First-principles data

* orthorhombic As1 B4 P3 in Amm2, orthorhombic, on the lattice of B4P3Sb: GFN1-xTB (tight binding) theoretical E$_{gap}$ 1.89 eV
* rhombohedral Ag1 Au2 In2 Pd3 in R3m, rhombohedral: DFT-PBEsol theoretical E$_{gap}$ 0.00 eV
* tetragonal Mo3 Ru4 Ti1 in I4/mmm, tetragonal: r2SCAN+rVV10+SOC theoretical E$_{gap}$ 0.00 eV
* CsRbMg2SbP in P-3m1: DFT-r2SCAN theoretical E$_{gap}$ 0.86 eV
* tetragonal Ag1 In2 Na1 Te4 in I$\bar{4}$2m, tetragonal, on the lattice of AgCuIn2Te4: M06-HF theoretical E$_{gap}$ 5.98 eV
* monoclinic Mo3 S1 Se7 W1 in Pm, monoclinic: GFN1-xTB (tight binding) (remark: doubtful: it relaxed to a cell whose proportions differ from the given one's by over 8%) theoretical E$_{gap}$ 1.01 eV
* trigonal Ba3 Fe1 Mn2 O9 in P3m1, trigonal, +0.75% biaxial strain in the (0001) plane: BEEF-vdW theoretical E$_{gap}$ 0.00 eV
* trigonal Ag1 Al6 Cu2 Ni1 in P3m1, trigonal: DFT-PBEsol theoretical E$_{gap}$ 0.00 eV
* triclinic C$_6$H$_{11}$NO$_5$ in P1, triclinic, +1.5% uniaxial strain along [010], other dimensions held: DD-r2SCANH theoretical E$_{gap}$ 9.25 eV
* trigonal In2 P4 Pb3 Zn2 in P$\bar{3}$m1, trigonal: DFT-HSE06 theoretical E$_{gap}$ 0.00 eV
* hexagonal Ga1 O7 Sc1 Zn4 in P6$_3$/mmc, hexagonal: DFT-HSE06 theoretical E$_{gap}$ 3.20 eV
* monoclinic Al1 Cl6 Co1 in C2/m, monoclinic: DSH theoretical E$_{gap}$ 5.15 eV